First-principles data

| crystal | space group | case | method | remark | result |
|---|---|---|---|---|---|
| clean Mo(110) surface | - | 1,3-dimethylimidazol-2-ylidene adsorbed, A = 1.12 nm², P = 10 Pa | transition-state theory on rev-vdW-DF2//r2SCAN+rVV10 | this method missed its lab check on desorption | common logarithm of the fraction of sites occupied by the intact molecule at equilibrium at 250 °C, disregarding reactions 0.0 |
| copper dialuminide (CuAl2) | I4/mcm | Cu randomly substituted for Al, 2.9 defects per 100 lattice sites, i.e. 4% of the Al sublattice, static lattice, directionally averaged | PBEsol + Kubo-Greenwood | not checked against measurements | ρ_res 5.8 micro-ohm cm; ρ_res/c (c = defect concentration) 2.0 μΩ cm per % of sites |
| gaseous V(NH2)2 | - | name: diamidovanadium | ωB97M-V//ωB97X-D3(BJ) | not checked against measurements; a ground state's spin is unsure; the ion may have a lower form | AEA 0.23 eV; E(neutral) − E(anion) at the anion's equilibrium geometry 0.54 eV |
| ilmenite-type PbHfO3 | - | stress-free | HSE06 on r2SCAN+rVV10 geometries | not checked against measurements; the ilmenite-type cell's phonons weren't tested | relative energy (perovskite = 0) 71.0 meV per formula unit |
| Al2O3 with an amorphous structure | - | reaction Al-O + H2 → Al-H + H-O of one molecule with one Al-O bond, attack at Al 5-fold coordinated by O, leaving O 3-fold coordinated by Al at 118° and 148° to the reacting bond, one 1.83 Å bond chosen for low TS and product energies | rev-vdW-DF2 on r2SCAN+rVV10 geometries | barely checked against measurements; a learned potential made the glass; other bonds change too; probably about 0.2 eV too low, to judge by coupled cluster on molecules; the search is unsure in glasses with a metal | E_act with respect to the molecule's most favorable state next to the bond 0.28 eV |
| aqueous conversion of [In(C3H11N2)(OH)(H2O)4]³⁺ (octahedral, singlet, ligand bound by 1 amine N, protonated at amine N) to [In(C3H11N2)(OH)(H2O)5]³⁺ (pentagonal bipyramidal, singlet, ligand bound by 1 amine N, protonated at amine N) | - | balanced by liquid water; ligand, in any protonation state: 1,3-diaminopropane | r2SCAN-D4/SMD//B3LYP-D4 with no outer waters | not checked against measurements | standard Gibbs energy change at 25 °C 24.5 kJ mol⁻¹ |
| melt-quenched amorphous InGaZnO4 (quench rate 3 K/ps) | - | In atom (neighbours O at 2.04, 2.11, 2.18, 2.21 and 2.23 Å; nearest metal Zn at 3.03 Å; 4.99 Å from the defect) at an O vacancy (charge +1; the missing O was bonded to 3 In; nearest metals In at 2.1 Å, In at 2.2 Å, In at 2.3 Å, Zn at 2.9 Å and Ga at 3.4 Å) | LAK on r2SCAN geometries | not checked against measurements; a learned potential made the glass; the isotropic part lacks core polarization; this form is never the stable one in HSE06 | isotropic ¹¹⁵In HFCC 218 MHz; principal ¹¹⁵In hyperfine coupling constant of least magnitude 211 MHz; ¹¹⁵In hyperfine interaction along the principal axis of second-strongest coupling 212 MHz; ¹¹⁵In A-tensor principal value (largest by absolute value) 230 MHz |
| Al8Mo3 | C2/m | hop of a host Mo atom into an adjacent Mo vacancy, 3.63 Å hop between equivalent Mo 2a sites, jump vector (0, -1, 0) in fractional coordinates, β = 101° | r2SCAN + a wind-force scattering model | this method missed its lab check; may be far off, as the crystal has few carriers; rough, as the atom's moment jumps along the path; not relaxed in its magnetic state; another atom leaves its site on the way; its sign is often wrong in transition metals | electron-wind coefficient K = Z*_wind ρ for current along the jump (negative for a push along the electron flow) 1720 micro-ohm cm |
| c-boron nitride | - | vacancy–vacancy defect pair (Va(B)–Va(N)), charge -1, spin 1/2, about Cs symmetry, nucleus: B with 4 N at 1.51 to 1.59 Å, 1.51 Å from the atom with the most spin | HSE06 | in a test radical the isotropic part was over 25% off the all-electron value | principal ¹¹B hyperfine coupling constant of smallest magnitude -13.2 MHz; ¹¹B principal hyperfine component A2 (intermediate in magnitude) -20.7 MHz; boron-11 HFC principal value (largest in magnitude) -21.5 MHz; core-polarization contribution to the ¹¹B isotropic hyperfine coupling constant 2.12 MHz |
| gaseous Hf(OEt)3 | - | name: triethoxohafnium | binary-encounter-Bethe (BEB) theory on Hartree-Fock orbitals with an ωB97M-V threshold | not checked against measurements; Hartree-Fock's electronic state may differ from DFT's | total electron ionization (EI) cross-section maximum 24.8 Å²; energy of the electron-impact ionisation cross-section maximum 80 eV |
| ring species cyclo[C(CH3)(SiCl3)CHCHCHCH] adsorbed on Si-terminated PtSi(011), axes ordered b < a < c | - | - | rev-vdW-DF2 | this method missed its lab check | adsorption energy ΔE_ads (exothermic negative) -1.82 eV; E_f (vs. CH4(g), SiH4(g), HCl(g), H2(g)) 2.20 eV |
| CH3-functionalized a-SiO2 with 4.1 Si-CH3 sites per nm² | - | intact adsorbed benzotriazole, areal coverage of 0.69 per square nanometer | r2SCAN on r2SCAN+rVV10 geometries | one small patch, and a learned potential made the glass | ΔE_vac (adsorbate-covered minus adsorbate-free surface) 0.20 eV |